Compound & Symmetry & System & Method & Result \\
\hline
MgHgS2 & P-4m2 & - & HSE & formation energy from the elements -0.9 eV per atom \\
MgCdI4 & I-4 & (100) slab & r²SCAN & E_surf 0.2 J/m^2 \\
Ta2Zn3Al14Si & R-3m & - & r²SCAN & formation energy from the elements 0.0 eV per atom \\
NaPtH3 & Cmcm & - & r²SCAN & formation energy from the elements -0.2 eV per atom \\
CuTaO3 & C2/m & - & r2SCAN+U & incompressibility 63 GPa \\
Pt7Al3O6 & R-3m & (0001) surface & r²SCAN & E_surf 1.4 J/m^2 \\
Li2Mg2S3 & Imm2 & - & HSE06+D3 & volume per atom 19 Å3/atom \\
aluminum tantalate (AlTaO4) & I4_1md & - & HSE & computed band-gap energy 4.3 eV \\